Calculated properties

Ru(cyclo[C(CH<sub>2</sub>)CHCHCHCH])/Ru(0001) | r²SCAN+rVV10//rev-vdW-DF2 (remark: the same calculation in rev-vdW-DF2 missed its lab check) | formation energy (against Ru(s), CH4(g) and H2(g)): 6.40 eV
added carbon atom in amorphous Ta<sub>4</sub>N<sub>5</sub>, in one cell, at the most stable site, with nearby atoms Ta 2.08, Ta 2.13, Ta 2.13, Ta 2.19, Ta 2.32 Å away | r2SCAN (remark: a learned potential made the glass) | Bader charge of C: -1.81 e | rough partial volume of C: 0.4 Å³ | largest displacement of a host atom (one of Ta): 1.10 Å
parallel bilayer of BN midway between Ab Bc and Ab Ca stacking, biaxial strain of -4%, stacking sequence read from the bottom up, capital letters denote anions | rev-vdW-DF2 (remark: not checked against measurements; sensitive to the choice of valence shells) | energy relative to Ab Bc stacking: 3.52 meV per unit cell | interlayer spacing between the facing atomic planes: 3.308 Å
the gas-phase dissociative electron attachment e⁻ + V(NEtMe) → V⁻ + NEtMe | PBE0-D3(BJ)//ωB97X-D3(BJ) (remark: not checked against measurements) | thermochemical threshold energy at 0 K: 2.48 eV
Au (Fm-3m), Ir on Au's site at the intrinsic stacking fault on (111), relative to its site in the bulk | r²SCAN (VASP) (remark: not checked against measurements) | site energy (1.2 Å from the fault's middle, in hexagonal stacking): 0.099 eV | site energy (3.6 Å from the fault's middle, in cubic stacking): 0.046 eV | site energy (6.0 Å from the fault's middle, in cubic stacking): 0.008 eV | site energy (10.7 Å from the fault's middle, in cubic stacking): 0.001 eV
gaseous MoOCl(NEt2)⁺, doublet, cation of: chloro(diethylamido)oxomolybdenum | ωB97X-D3(BJ) | zero-point energy: 3.943 eV
gas-phase reaction SnMe3(nPr) → SnHMe3 + propene | CCSD(T)//PBE0-D3(BJ) (remark: not checked against measurements) | reaction enthalpy at 298 K: 97.4 kJ/mol
InGaZnO<sub>4</sub> (amorphous, initially bare) after HBr adsorption to a surface coverage of 1.7 per square nanometer, removal of one surface atom as H2O(g), 1.16 nm² surface cell | HSE06//r²SCAN+rVV10 (remark: not checked against measurements; a rebuilt layer, which a real surface needn't reach; an upper bound; one patch of a glass that a learned potential made) | removal energy (at the easiest site found, with any ligands taken from the surface): 2.12 eV
gas-phase dissociation Rh(OMe) → Rh + OCH3 | B2GP-PLYP-D3(BJ)//ωB97X-D3(BJ) (remark: not checked against measurements; a ground state's spin is unsure; an atom's spin-orbit lowering may be too small) | bond dissociation energy at 0 K: 2.48 eV
the aqueous equilibrium [Ag(NH3)3]⁺ + NH3 ⇌ [Ag(NH3)4]⁺ | ωB97M-V/SMD//B3LYP-D4 with 12 explicit outer waters (remark: this method missed its lab check; the method's mean absolute error on like measurements is 1.8 log units; a species often fell apart among outer waters) | log10 of the binding constant at 25 °C: 0.3 | standard Gibbs energy of reaction at 25 °C: -1.7 kJ/mol
gas-phase dissociative ionization e⁻ + Zr(OiPr)3 → Zr(OiPr)2 + OiPr⁺ (rearranged) + 2 e⁻ | B2GP-PLYP-D3(BJ)//ωB97X-D3(BJ) (remark: not checked against measurements; a ground state's spin is unsure) | thermochemical threshold energy at 0 K: 10.98 eV
monolayer GeS in the SnS structure, at -2% strain along the zigzag axis with the other axis held, uniform polarization reversal at fixed lattice | PBEsol (remark: not checked against measurements) | switching barrier: 96.47 meV per 4-atom cell
CH<sub>3</sub>CHCHC* on γ-TiAl(110) with Al termination | optB88-vdW//rev-vdW-DF2 (remark: the same calculation in rev-vdW-DF2 missed its lab check) | formation energy (against CH4(g) and H2(g)): 3.47 eV
Zr-doped rocksalt AlN with Zr on 6.25% of cation sites and charge-compensating cation vacancies on 2.08%, no applied stress, one SQS realization with cell contents Al<sub>44</sub>Zr<sub>3</sub>N<sub>48</sub> | HSE06 on r²SCAN+rVV10 geometries (remark: the same calculation in r2SCAN+rVV10 missed its lab check) | energy relative to the wurtzite phase: 239.8 meV per formula unit
beta-silicon nitride, complex of a N vacancy defect and antisite Si on the N sublattice, charge 0, on the N site with 3 Si at 1.73 Å and the N site with 3 Si at 1.73 to 1.74 Å, atom: N with 3 Si at 1.72 to 1.73 Å, 4.9 Å from the defect | HSE06 ΔSCF on r²SCAN geometries (remark: such values missed their lab check) | core-level N 1s binding-energy shift (relative to the same site in the perfect crystal): -0.14 eV | core-level N 1s binding-energy shift (relative to the mean over N's sites in the perfect crystal): -0.04 eV
non-crystalline In–Ga–Zn oxide with [In]:[Ga]:[Zn] = 4:2:3, In atom (bonded to 5 O; 2.93 Å from the defect) at interstitial H (charge -1; as H on metal; nearest metals In at 1.8 Å, Zn at 1.8 Å, Ga at 2.8 Å, In at 2.9 Å and Zn at 3.0 Å) | HSE06 on r²SCAN geometries (remark: such values missed their lab check, which had only other elements; a learned potential made the glass; usually not the lowest form at this charge) | quadrupole coupling C_Q of ¹¹⁵In: -323 MHz